Computed values

compound	space group	method	remark	result	observed
Mg2Ti3Ag	P4/mmm	PET-OMat-S (machine-learned potential)	doubtful: the cell is unstable against strain in DFT	second-order elastic constant C44 62.63 GPa; Hill-averaged Poisson ratio 0.353	-
tetragonal AuTa₄	I4/m, #87	PET-OMAD-S (machine-learned potential)	-	second-order elastic constant C44 80.39 GPa; Hill-averaged Poisson ratio 0.365; longitudinal sound velocity vl (polycrystalline) 3.882 km/s; aggregate shear-wave velocity VS 1.790 km/s; Debye temperature from elastic constants 231.4 K	-
rhombohedral Mo₂Ti₃	R-3m, #166	SevenNet-0 (machine-learned potential)	-	second-order elastic constant C44 29.38 GPa; Hill-averaged Poisson ratio 0.418; longitudinal sound velocity vl (polycrystalline) 5.545 km/s; aggregate shear-wave velocity VS 2.084 km/s; Debye temperature from elastic constants 279.0 K	Ti0.6Mo0.4 (alloy, bcc (β), Im-3m): Debye temperature 365 K (calorimetric, low-temperature specific heat)
AgLaYAl	F-43m	DFT-HSE06	-	second-order elastic constant C44 35.67 GPa; Hill-averaged Poisson ratio 0.291; longitudinal sound velocity vl (polycrystalline) 4.104 km/s; aggregate shear-wave velocity VS 2.226 km/s; Debye temperature from elastic constants 248.0 K	-
tetragonal Fe₃Zr₈Ge	P422, #89	PET-OMat-S (machine-learned potential)	doubtful: it relaxed to a cell whose proportions differ from the given one's by over 8%	second-order elastic constant C44 24.85 GPa; Hill-averaged Poisson ratio 0.384; longitudinal sound velocity vl (polycrystalline) 4.363 km/s; aggregate shear-wave velocity VS 1.894 km/s; Debye temperature from elastic constants 237.9 K	-
tetragonal PbTa₂	I4/mmm, #139	PET-MAD-S 1.6 (machine-learned potential)	-	second-order elastic constant C44 57.82 GPa; Hill-averaged Poisson ratio 0.316; longitudinal sound velocity vl (polycrystalline) 3.620 km/s; aggregate shear-wave velocity VS 1.879 km/s; Debye temperature from elastic constants 231.3 K	-
rhombohedral Hg₇S₄Se₃	R3m, #160	Stillinger-Weber (force field)	-	second-order elastic constant C44 19.50 GPa; Hill-averaged Poisson ratio 0.341; longitudinal sound velocity vl (polycrystalline) 3.354 km/s; aggregate shear-wave velocity VS 1.650 km/s; Debye temperature from elastic constants 185.3 K	-
trigonal GaB₂P₃	P3m1, #156	DFT-PBEsol	-	second-order elastic constant C44 78.41 GPa; Hill-averaged Poisson ratio 0.217; Vickers hardness predicted by an empirical model 12.97 GPa; longitudinal sound velocity vl (polycrystalline) 8.120 km/s; aggregate shear-wave velocity VS 4.879 km/s; Debye temperature from elastic constants 664.5 K	-
rhombohedral Zn₃Hg₂Se₅	R3m, #160	DFT-PBEsol	-	second-order elastic constant C44 18.36 GPa; Hill-averaged Poisson ratio 0.341; longitudinal sound velocity vl (polycrystalline) 3.582 km/s; aggregate shear-wave velocity VS 1.761 km/s; Debye temperature from elastic constants 201.8 K	-
BaLiSi	P63/mmc	PET-OMat-S (machine-learned potential)	doubtful: it relaxed to a cell whose proportions differ from the given one's by over 8%	second-order elastic constant C44 13.38 GPa; Hill-averaged Poisson ratio 0.324; longitudinal sound velocity vl (polycrystalline) 3.538 km/s; aggregate shear-wave velocity VS 1.804 km/s; Debye temperature from elastic constants 196.7 K	-
trigonal Zn₃MgSe₃Te	P3m1, #156	PET-MAD-S 1.6 (machine-learned potential)	-	second-order elastic constant C44 19.72 GPa; Hill-averaged Poisson ratio 0.305; longitudinal sound velocity vl (polycrystalline) 4.176 km/s; aggregate shear-wave velocity VS 2.213 km/s; Debye temperature from elastic constants 251.6 K	-
tetragonal BiIn₂As	I-42d, #122	DFT (LDA)	-	second-order elastic constant C44 29.23 GPa; Hill-averaged Poisson ratio 0.304; longitudinal sound velocity vl (polycrystalline) 3.400 km/s; aggregate shear-wave velocity VS 1.804 km/s; Debye temperature from elastic constants 189.5 K	-
rhombohedral WRbF₆	R-3, #148	PET-OMat-S (machine-learned potential)	-	second-order elastic constant C44 4.32 GPa; Hill-averaged Poisson ratio 0.313; longitudinal sound velocity vl (polycrystalline) 2.311 km/s; aggregate shear-wave velocity VS 1.206 km/s; Debye temperature from elastic constants 153.6 K	-
trigonal HgCd₃S₂Se₂	P3m1, #156	PET-OMat-S (machine-learned potential)	-	second-order elastic constant C44 14.26 GPa; Hill-averaged Poisson ratio 0.347; longitudinal sound velocity vl (polycrystalline) 3.502 km/s; aggregate shear-wave velocity VS 1.694 km/s; Debye temperature from elastic constants 186.2 K	-
tetragonal CoRu₂Ta	P4/mmm, #123	PET-OMat-S (machine-learned potential)	-	second-order elastic constant C44 156.4 GPa; Hill-averaged Poisson ratio 0.306; longitudinal sound velocity vl (polycrystalline) 5.433 km/s; aggregate shear-wave velocity VS 2.872 km/s; Debye temperature from elastic constants 397.4 K	-
rhombohedral MnW₃Ta₂	R-3m, #166	DFT-HSE06	doubtful	second-order elastic constant C44 65.48 GPa; Hill-averaged Poisson ratio 0.333; longitudinal sound velocity vl (polycrystalline) 4.715 km/s; aggregate shear-wave velocity VS 2.362 km/s; Debye temperature from elastic constants 308.7 K	-